{"formula": "bond scission in a free B(PH3) molecule yielding B and PH3", "xc": "B2GP-PLYP-D3(BJ)//ωB97X-D3(BJ)", "remark": "not checked against measurements; a ground state's spin is unsure", "D_0 [eV]": 0.40}
{"formula": "*CH2NH → *CH2 + *NH on the Al-terminated (110) facet of Al3Ta", "xc": "r2SCAN+rVV10//rev-vdW-DF2", "remark": "the same calculation in rev-vdW-DF2 missed its lab check", "forward barrier Ea,fwd, referenced to the adsorbed reactant [eV]": 0.94, "saddle-point energy with respect to the gaseous reactant [eV]": -0.74}
{"formula": "surface reaction H2(ad) → 2 H(ad) on Mo(110) with coadsorbed CO (12.5 nm⁻²)", "case": "periodic surface cell of 1.12 square nanometres", "xc": "optB88-vdW//rev-vdW-DF2", "remark": "the same calculation in rev-vdW-DF2 missed its lab check on clean surfaces' barriers", "forward barrier Ea,fwd, referenced to the adsorbed reactant [eV]": 0.98, "reverse Ea relative to isolated adsorbed products [eV]": 1.12, "saddle-point energy with respect to the gaseous reactant [eV]": 0.92}
{"formula": "sapphire (aluminum(III) oxide)", "case": "pair made of Al-site Mg and an O vacancy defect, charge 0, spin 1/2, about C1 symmetry, nucleus: Al with 5 O at 1.80 to 1.96 Å, 2.91 Å from the atom with the most spin", "xc": "DD-PBE0 on HSE06 geometries", "quadrupole coupling constant CQ(²⁷Al) [MHz]": 4.52, "spin-up minus spin-down electron count in the atom's Voronoi cell [electrons]": 0.140}
{"formula": "clean (10-10) facet of GaN", "case": "etch step Br2(g) → Br (on 1 Ga) + Br (on 1 N) (Br2 breaking its Br-Br bond), lateral cell size: 0.99 nm²", "xc": "r2SCAN+rVV10", "remark": "not checked against measurements", "binding energy of the reactant to the surface (negative if bound) [eV]": -1.35, "ΔE (separated reactants → product) [eV]": -2.14}
{"formula": "bixbyite diindium trioxide", "case": "In-site Pt, charge +1, on the In site with 6 O at 2.18 Å, atom: In with 6 O at 2.12 to 2.22 Å, 3.8 Å from the defect", "xc": "PBEsol ΔSCF on r2SCAN geometries", "remark": "such values missed their lab check, which had only other elements", "In 3d XPS chemical shift vs. the equivalent site in the defect-free crystal [eV]": 0.34, "In 3d core-level binding energy shift relative to the average over In sites in the perfect crystal [eV]": 0.35}
{"formula": "NbBr5 + SiH3N(CH3)2 → Nb(N(CH3)2)Br4 + SiH3Br (ligand exchange, gas phase)", "xc": "ωB97M-V//ωB97X-D3(BJ)", "Eckart tunneling coefficient of the highest-lying transition state at 100 °C": 1, "Eckart tunneling coefficient of the highest-lying transition state at 200 °C": 1, "Eckart tunneling coefficient of the highest-lying transition state at 300 °C": 1, "Eckart tunneling coefficient of the highest-lying transition state at 400 °C": 1}
{"formula": "monoclinic hafnium(IV) oxide", "case": "Co interstitial, charge 0, spin 1/2, about C1 symmetry, nucleus: O with 1 Co at 1.98 Å and 4 Hf at 2.17 to 2.32 Å, 1.98 Å from the atom with the most spin", "xc": "HSE06", "p contribution to the site's PAW-sphere spin magnetisation [electrons]": -0.003}
{"formula": "4H-SiC(0001), with one OH on each top Si atom", "case": "ordered monolayer of the silanetriol C12H28O3Si (O-H* + R-Si(OH)3 → O-Si(OH)2R* + H2O, R = dodecyl), 3.49 molecules per square nanometre, with 2 in the computational cell", "xc": "rev-vdW-DF2", "remark": "not checked against measurements; on the hexagonally stacked one of this polytype's two terraces; the silanes aren't cross-linked", "energy change per molecule on reaction of the gas with the uncoated surface (negative if energy is released) [eV]": -1.31, "energy change per unit area on reaction of the gas with the uncoated surface (negative if energy is released) [eV/nm²]": -4.6}
{"formula": "an adlayer of CH3O on Si-terminated TiSi(210) (axes b < c < a)", "case": "0.97 nm² cell", "xc": "RPBE//rev-vdW-DF2", "remark": "not checked against measurements", "average formation energy ΔE_form per adsorbed species at 9.2 adsorbates/nm², with gaseous CH4, H2O and H2 as references [eV]": 1.23, "average formation energy ΔE_form per adsorbed species at 10.3 adsorbates/nm², with gaseous CH4, H2O and H2 as references [eV]": 1.44}
{"formula": "aqueous [Si(C2H5O2)(OH)3]", "case": "tetrahedral, singlet, ligand bound by 1 alcohol O, protonated at alcohol O; ligand, in any protonation state: ethylene glycol", "xc": "B3LYP-D4/C-PCM with no outer waters", "internuclear distance between the most positively charged H and the O bonded to it [Å]": 0.969, "E_ZPE [kJ mol⁻¹]": 313.0, "silicon coordination number (CN)": 4}
{"formula": "clean tungsten (110) surface", "case": "tetrakis(tert-butoxo)hafnium adsorbed on a full inhibitor layer of butanal (bound by butanal → C4H7O* + ½ H2; 4.0 per nm²), 1.48 nm² periodic slab model", "xc": "optB88-vdW//r2SCAN+rVV10", "remark": "not checked against measurements", "molecular adsorption energy (negative if bound) [eV]": -1.05}
{"formula": "AlH(CH3)Cl* → AlH(CH3)* + Cl* on Al/Rh-terminated RhAl(110)", "xc": "rev-vdW-DF2", "remark": "this method missed its lab check", "forward barrier Ea,fwd, referenced to the adsorbed reactant [eV]": 0.11, "saddle-point energy with respect to the gaseous reactant [eV]": -2.54}
{"formula": "Cu_1 on monolayer WSe2", "xc": "r2SCAN+rVV10", "remark": "this method missed its lab check on barriers", "Ed (hopping, easiest direction) [eV]": 0.242}
{"formula": "Sc(CH3)Cl2 on the Al/Sc-terminated (111) surface of Al3Sc", "xc": "rev-vdW-DF2", "intramolecular Sc–Cl bond length of the adsorbed species [Å]": 2.51}
{"formula": "H at the symmetric Σ11 (113)[1-10] tilt GB in face-centered cubic Rh", "case": "interstitial solute, areal density 8.35 nm⁻²", "xc": "r2SCAN", "closest H-Rh approach [Å]": 1.90, "Bader charge on the hydrogen solute [e]": -0.10, "GB expansion along the plane normal, referenced to the clean GB [Å]": 0.12}
{"formula": "amorphous phase of In-Ga-Zn-O with 2:3:1 cation stoichiometry", "case": "Ga atom (bonded to 4 O; 3.38 Å from the defect) at an O vacancy holding two H (charge 0; as two H on metals; the missing O was bonded to 1 In and 2 Ga; nearest metals Ga at 1.8 Å, In at 2.1 Å, Ga at 2.5 Å, Zn at 3.3 Å and Ga at 3.4 Å)", "xc": "HSE06 on r2SCAN geometries", "remark": "such values missed their lab check; a learned potential made the glass; the sign means little, as η is near 1", "⁷¹Ga QCC (C_Q) [MHz]": 11.2}
{"formula": "splitting of the Si–N linkage of Si(OSiH3)2(OH)-NHSiH3 (a molecular model of silicon oxynitride) by the OH⁻ anion in aqueous media", "case": "associative attack at 1 molar etchant, with 3 more water molecules included explicitly", "xc": "ωB97M-V/SMD//B3LYP-D4", "remark": "this method missed its lab check; the change with temperature is unreliable; ωB97M-V's Si-N barriers are far below those from measured etch rates", "Δ‡G at 80 °C (greatest increase from the reactants or any preceding local minimum) [kJ mol⁻¹]": 51.3, "log10(k_Eyring/s⁻¹) per bond at 80 °C with 1 mol/L etchant": 5.3}
{"formula": "near-interface Al_Si defect on a Si DB site (three N neighbors) in the SiO2/Si3N4 stack", "case": "z = 2.0 Å into amorphous Si3N4, with z = 0 at interface 1", "xc": "HSE06", "remark": "one site in one model; this method missed its lab check", "isotropic hyperfine coupling constant A_iso of the 14N nucleus with the most spin density, charge state +1 [MHz]": 42.3}
{"formula": "LuNaO8Pd6", "sg": "Pm-3, no. 200", "xc": "r2SCAN", "unit cell dimension a [Å]": 5.742}
{"formula": "clean Si(100)-p(2×2) with buckled dimers", "case": "surface Si atom (bonded to 3 Si, and to S of the adsorbate; 0.2 Å below the adsorbate-free surface's top heavy atom) beside reacted MeSH (split into CH3S (on Si) and H (on Si)), coverage 0.85 × 10¹⁴ cm⁻²", "xc": "r2SCAN on r2SCAN+rVV10 geometries", "remark": "other products may be lower", "ground-state q_Bader(Si) [e]": 0.75, "Bader atomic charge q(Si) in the core-hole final state, hole charge counted [e]": -0.73}
{"formula": "pristine surface of amorphous InGaZnO4", "case": "C atom (bonded to O and W, and to O of the surface) of intact adsorbed W(CO)6, coverage 0.86 × 10¹⁴ cm⁻²", "xc": "r2SCAN ΔSCF on r2SCAN+rVV10 geometries", "remark": "its lab check passed, but had no case like this; one small patch, and a learned potential made the glass; a bond of the surface opens; less sure, as electrons probably drifted into a level that the hole pulls down", "C 1s core ionization energy (relative to the vacuum level of the surface with no adsorbate, calibrated using one experimental peak) [eV]": 293.66}
{"formula": "antipolar orthorhombic (Pbca) HfO2 co-doped with 12.5 cat.% In and 12.5 cat.% Ta", "case": "unstressed, disorder represented by a single Hf24In4Ta4O64 quasirandom cell", "xc": "r2SCAN+rVV10", "remark": "not checked against measurements", "energy difference from the polar Pca2_1 phase, E − E(Pca2_1) [meV per formula unit]": -17.6}
{"formula": "antimony–thallium neutral-atom pair in isolation", "case": "lowest electronic state found, relative to the separated-atom limit", "xc": "scalar-relativistic Hartree-Fock", "remark": "not checked against measurements; lacks spin-orbit coupling, which matters here", "interaction energy ΔE_int at 2 Å [eV]": 6.164, "interaction energy ΔE_int at 2.2 Å [eV]": 2.560, "interaction energy ΔE_int at 2.4 Å [eV]": 0.907, "interaction energy ΔE_int at 2.6 Å [eV]": 0.053}